Simulation summary

Within r²SCAN, CuTe2Se2 in C2/c is found to have a density of states within about 0.2 eV of the Fermi level of 0.377 states/eV per atom.
Within r²SCAN+D3(BJ)-ATM+SOC, a neutral vacancy on the Ir sublattice in Ru4Ir in R-3m (calculated in a cell of 35 atoms) is found to have a density of states within about 0.4 eV of the Fermi level of 1.013 states/eV per atom.
Within r²SCAN+D3(BJ), Mg3Y3Rh2Zn(10-10) in P-62m (19.2-Å-thick slab) is found to have a work function of 3.1 eV.
The (110) surface of HfZrBi in I4mm (7.9 Å film) was studied in GGA-PBEsol, where its work function equals 3.8 eV.
Ca5Ag(100) in C2/m (12.1-Å-thick slab) was studied in vdW-DF3-opt2, where its work function equals 3.1 eV.
Within TASK, the (010) surface of Cr2B in Fddd (7.3 Å film) is found to have a density of states within about 0.2 eV of the Fermi level of 0.904 states/eV per atom.
Within HSEsol, Ag3InSn2(010) in Cmcm (12.8-Å-thick slab) is found to have a theoretical band gap of 0.0 eV.
Experiment gives ZnSe (F-43m) a surface energy of 0.6 J/m² ((110) face, fracture energy, fracture experiments). Within HSE06, the (100) surface of ZnSe in Pmmn (6.0 Å film) is found to have a surface energy of 0.3 J/m2.
Fe2PdNi6(001) in C2/m (7.1-Å-thick slab) was studied in LDA, where its work function equals 4.5 eV.
NbPt2Pd6 in C2/m was studied in r²SCAN+D3(BJ), where its formation energy equals -0.3 eV/atom.
CoNi2Al2(001) in I4/mmm (14.4-Å-thick slab) was studied in EAM (force field), where its surface energy equals 2.0 J/m2.
Within r²SCAN+rVV10, K2BeGeTe4 in I-4 is found to have a theoretical widest gap near the Fermi level of 1.286 eV and a theoretical gap between filled and empty levels of 1.286 eV.
Within GGA-PBEsol, SrPdNiSb2(100) in P4/nmm (9.0-Å-thick slab) is found to have a density of states within about 0.2 eV of the Fermi level of 0.508 states/eV per atom.
Fe2Co3Ni2(11-20) in R3m (4.9-Å-thick slab) was studied in r²SCAN+rVV10, where its net magnetic moment equals 1.9 μB/atom.
Within GAM, ordered Hf1.5Ti0.5BiP(11-20) in P3m1 (5.6-Å-thick slab) (remark: doubtful: it includes the strain energy of another functional's geometry) is found to have a surface energy of 1.3 J/m2.
Within r²SCAN, Sr2TiNbB8 in Immm is found to have a formation energy of -0.5 eV/atom.
The (001) surface of VW5Mo6 in Immm (6.6 Å film) was studied in HISS, where its density of states within about 0.2 eV of the Fermi level equals 0.625 states/eV per atom.
CaPtAuAl2(100) in P4/nmm (8.6-Å-thick slab) was studied in r²SCAN, where its work function equals 3.9 eV.
Na substituting for Sr in Sr2VPO7 in Cm (1 in 6) was studied in HSE06 (remark: doubtful: the cell isn't fully relaxed), where its theoretical widest gap near the Fermi level equals 3.741 eV, its theoretical gap between filled and empty levels equals 1.294 eV, its net spin moment of the cell equals 1 μB and its largest spin moment on one atom equals 0.500 μB.
Within GGA-PBEsol, MnAlSi(010) in Pnma (7.6-Å-thick slab) is found to have a surface energy of 2.7 J/m2.
A neutral vacancy on the Y sublattice in YAuO2 in P63/mmc (calculated in a cell of 32 atoms) was studied in GGA-PBEsol, where its theoretical widest gap near the Fermi level equals 2.625 eV and its theoretical gap between filled and empty levels equals 0.000 eV.
V6CuAg3 in Amm2 was studied in PET-OMat-S (machine-learned potential), where its formation energy equals 0.1 eV/atom.
Within HSE06, NbW2Mo4(110) in Fmmm (3.9-Å-thick slab) is found to have a work function of 4.1 eV.
Within GGA-PBEsol, ordered Cd0.8Hg0.2S0.8Se0.2 in Imm2 is found to have a bulk modulus of 59 GPa.